| Crystal | Space group | Theory | Compression modulus [GPa] |
|---|---|---|---|
| WNi3 | Pm-3n | r²SCAN | 266 |
| Y₂GaSb₄ | P4̄m2 | GGA-PBEsol | 59 |
| Zr2Co2FeNi | C2/m | SevenNet-0 (machine-learned potential) | 165 |
| Li₃PTe₄ | P4̄3m | GGA-PBEsol | 7 |
| LaWO₄ | Cmmm | GGA-PBEsol | 173 |
| Ag₂HfP₂ | P3̄m1 | DFT-LDA | 130 |
| Sc₂TiRu₃Si₃ | Amm2 | PET-MAD-S 1.6 (machine-learned potential) | 163 |
| InAsO4 | I41/amd | DFT-LDA | 161 |
| MgCdZn2Te4 | I-42m | GGA-PBEsol | 44 |
| HfNbW₂C₄ | Cmmm | GGA-PBEsol | 337 |
| ScPdNiGa | F-43m | GGA-PBEsol | 146 |
| Mo4SnGeC2 | P-6m2 | PET-MAD-S 1.6 (machine-learned potential) | 186 |